Simulation summary

We ran HLE17 on MgZnPbCrO6 in #146 (remark: doubtful) and found that its electron effective mass is 4.53 m₀. We ran DFT (PBEsol) on CaZrSO6 in #149 and found that its electron effective mass is 0.58 m₀. When Zn3AsCl3 in Pm is calculated with optB88-vdW, the electron effective mass is 0.21 m₀. When Xe in #194 (at p = 2 GPa) is calculated with SG4, the electron effective mass is 0.34 m₀. When KNa2Bi in #59 is calculated with DFT (r2SCAN), the electron effective mass is 0.06 m₀. When B3Al4As6P in #44 is calculated with DFT (r2SCAN), the electron effective mass is 0.35 m₀. When PbZn2O3 in Immm is calculated with DFT (r2SCAN), the electron effective mass is 0.86 m₀. When SO2Cl2 in #43 (at p = 4 GPa) is calculated with HSE06+D3, the electron effective mass is 1.43 m₀. We ran DFT (r2SCAN) on CaBi2SnO6 in P-6m2 and found that its electron effective mass is 0.87 m₀. When ordered Ga0.4Al0.6As0.2Sb0.8 in #8 (+1% uniaxial deformation along [010]) is calculated with HLE17, the electron effective mass is 0.06 m₀. When RbSc2TlSe4 in #187 is calculated with rSCAN, the electron effective mass is 0.84 m₀. We ran vdW-DF-cx on CdSiP2 chalcopyrite (-2.4% uniaxial deformation along [110]) and found that its electron effective mass is 0.33 m₀. We ran mBEEF on CS2 in P42/mnm (+1.5% biaxial strain in the (001) plane) and found that its electron effective mass is 1.78 m₀. When MgAl2GeO6 in #164 ((0001) biaxial strain, ε = -2.4%) is calculated with rev-vdW-DF2 (remark: doubtful: the gap is so narrow that the bands may be inverted), the electron effective mass is 0.44 m₀. When Cd5Be3S7Te in Cm is calculated with DFT (PBEsol), the electron effective mass is 0.19 m₀. We ran hybrid DFT (HSE06) on ordered Cd0.25Mg0.5Zn0.25S in #156 and found that its electron effective mass is 0.24 m₀.